- TaIn$_{2}$Se$_{2}$ [R3m]: r2SCAN+rVV10 density ρ 7.89 g/cm^3, signed distance to the hull of all other phases (positive above) 9 meV atom⁻¹, cohesive energy of the solid 4.40 eV/atom, Fermi-level density of states 0.31 per eV per atom
- AlReSi [Imm2]: r²SCAN electron band mass 0.56 m0
- Au$_{2}$AgRbSe$_{2}$ [C2/m], element: Rb: r2SCAN+rVV10 lowest phonon frequency ω$_{min}$ across Γ (acoustic modes excluded) and the cell-doubling q-points in vdW-inclusive r2SCAN 23 cm-1
- lithium monoboride [P6$_{3}$/mmc]: r²SCAN r2SCAN square-wire resistivity ρ (w = 8 nm, T = 300 K) 8.8 μΩ·cm